crystal	symmetry	system	method	ionization energy [eV]	lab value
InP(100)	P4<sub>2</sub>/mnm	14.3 Å thin film	DFT-LDA	5.43	InP (F-43m): ionisation energy 5.65 eV ((100) face, cleaned and annealed surface, UV photoemission)